MgThI2Br4 [C2/m] was studied in BEEF-vdW, where its volume equals 42.3 Å³ per atom.